Simulation summary

Calculations on SrMgMo₂N₄ (space group P3̄m1, trigonal) with HSE yield a calculated Eg of 0.6 eV.

With HSE, we obtain for ScBeCF (space group P6₃mc, hexagonal) a calculated Eg of 3.2 eV.

With r2SCAN+U, we obtain for AgMo(PO4)F2 (space group P212121) a calculated Eg of 1.5 eV.

Calculations on Ag₂AlO(BO₃) (space group P3̄, trigonal) with r²SCAN yield a calculated Eg of 1.8 eV.

With r2SCAN+U, we obtain for MnGaO₂(BO₃) (space group P2₁/c, monoclinic) a calculated Eg of 1.7 eV.

Calculations on La₂SiO₄ (space group Pc, monoclinic) with r²SCAN yield a calculated Eg of 1.1 eV.

Calculations on MgCdGe2P4 (space group Pc) with HSE yield a calculated Eg of 2.0 eV.

With r²SCAN, we obtain for Ca4ZrO6 (space group R-3c) (no spin) a calculated Eg of 4.1 eV.

Calculations on YWO₄ (space group Cmmm, orthorhombic) with r2SCAN+U yield a calculated Eg of 1.9 eV.

With HSE, we obtain for Ir(NO₂)₃ (space group R3, rhombohedral) a calculated Eg of 4.3 eV.

With r²SCAN, we obtain for MoB₄ (space group P6₃/mmc, hexagonal) a calculated Eg of 0.0 eV.

With r²SCAN, we obtain for CsMnIrH₆ (space group P2₁/c, monoclinic) a calculated Eg of 2.4 eV.

Calculations on Y₂ZrN₂S₂ (space group Cmce, orthorhombic) with r2SCAN+rVV10 yield a calculated Eg of 1.5 eV.

Calculations on NiCrVO₅ (space group C2/c, monoclinic) with r²SCAN yield a calculated Eg of 1.1 eV.

With HSE, we obtain for K7P3 (space group R-3m) a calculated Eg of 0.5 eV.

With HSE, we obtain for Bi₂O₃ (space group R32, rhombohedral) a calculated Eg of 3.3 eV. Experiment gives Bi2O3 (α) a band gap of 2.85 eV (indirect).

With r²SCAN, we obtain for Mn12RuSn3 (space group Im-3m) a calculated Eg of 0.0 eV.

Calculations on Rb7Li5Cd3Mn2Fe2Se14 (space group Cm) with r2SCAN+rVV10 yield a calculated Eg of 1.0 eV.

Calculations on Zr2TiO6 (space group P212121) with r²SCAN yield a calculated Eg of 3.9 eV.

With r2SCAN+rVV10, we obtain for Mg₅Se₃ (space group R3̄m, rhombohedral) a calculated Eg of 0.0 eV.

Calculations on Bi₂WO₇ (space group I4mm, tetragonal) with r2SCAN+rVV10 yield a calculated Eg of 0.0 eV.

Calculations on Ca₂PbSnTeSe₃ (space group R3m, rhombohedral) with r2SCAN+rVV10 yield a calculated Eg of 1.3 eV.

With r2SCANh, we obtain for Ba₂Ag₂PbBi₂Te₄ (space group R3̄m, rhombohedral) a calculated Eg of 0.2 eV.

With an optimally tuned hybrid with spin-orbit coupling, we obtain for RbPbCl₃ (space group Cmcm, orthorhombic) a calculated Eg of 4.6 eV.